Simulation summary

the vapor-phase conversion of SiH₂Cl₂ and CF₃ into SiHCl₂ and CHF₃ by an abstraction mechanism was studied in PW6B95-D3(BJ)//ωB97X-D3(BJ), where its reaction enthalpy at 298 K equals -60.3 kJ/mol.
Within PBE0-D3(BJ), the gas-phase reaction SiH2(NEt2)2 + H2O → SiH2(NEt2)(OH) + HNEt2 (remark: not checked against measurements) is found to have a reaction enthalpy at 298 K of -37.1 kJ/mol and a reaction entropy at 298 K and 1 bar of 35 J/(mol K).
Within CCSD(T)//PBE0-D3(BJ), the gas-phase reaction Zn(C2H5)F → Zn(C2H5) + F (remark: not checked against measurements) is found to have a reaction enthalpy at 298 K of 541.4 kJ/mol.
Within ωB97M-V//PBE0-D3(BJ), the gas-phase reaction GeEtCl3 → GeHCl3 + C2H4 (remark: not checked against measurements) is found to have a reaction enthalpy at 298 K of 143.1 kJ/mol, a Gibbs energy of reaction at 298 K and 1 bar of 100 kJ/mol, a Gibbs energy of reaction at 500 K and 1 bar of 69 kJ/mol and a Gibbs energy of reaction at 700 K and 1 bar of 38 kJ/mol.
Within r2SCAN-D4//PBE0-D3(BJ), the gas-phase reaction GaMe2(nBu) → GaHMe2 + C4H8 (C4H8: 1-butene) (remark: not checked against measurements) is found to have a reaction enthalpy at 298 K of 107.9 kJ/mol.
the gas-phase reaction Al(CH3CH(CH2)CH3)I2 → Al(CH3CHCH2)I2 + CH3 was studied in r2SCAN-D4//PBE0-D3(BJ) (remark: not checked against measurements), where its reaction enthalpy at 298 K equals 287.4 kJ/mol.
the gas-phase reaction SbEt3 + NH3 → SbEt2(NH2) + C2H6 was studied in ωB97M-V//PBE0-D3(BJ) (remark: not checked against measurements), where its reaction enthalpy at 298 K equals -16.3 kJ/mol, its Gibbs energy of reaction at 298 K and 1 bar equals -21 kJ/mol, its Gibbs energy of reaction at 500 K and 1 bar equals -25 kJ/mol and its Gibbs energy of reaction at 700 K and 1 bar equals -29 kJ/mol.
Within r2SCAN-D4//PBE0-D3(BJ), the gas-phase reaction SiH3F → SiHF + H2 (remark: not checked against measurements) is found to have a reaction enthalpy at 298 K of 217.9 kJ/mol.
Within PBE0-D3(BJ)//ωB97X-D3(BJ), the gas-phase oxidative addition NbCp(CO)3 + NH3 → NbH(NH2)Cp(CO)3 (remark: the same calculation in ωB97M-V missed its lab check on transition metals' reaction enthalpies) is found to have a reaction enthalpy at 298 K of -27.0 kJ/mol.
Within CCSD(T)//PBE0-D3(BJ), the gas-phase reaction GeH3(vinyl) → GeH4 + C2H2 (remark: not checked against measurements) is found to have a reaction enthalpy at 298 K of 154.0 kJ/mol.
Within PBE0-D3(BJ)//ωB97X-D3(BJ), the gas-phase ligand exchange SiCl4 + SiH2Cl2 → SiHCl3 + SiHCl3 (remark: not checked against measurements) is found to have a reaction enthalpy at 298 K of -7.1 kJ/mol.
Within r2SCAN-D4//PBE0-D3(BJ), the gas-phase reaction Sc(N(CH3)2)3 → Sc(CH3NCH2)(N(CH3)2) + HN(CH3)2 (remark: not checked against measurements) is found to have a reaction enthalpy at 298 K of 242.9 kJ/mol.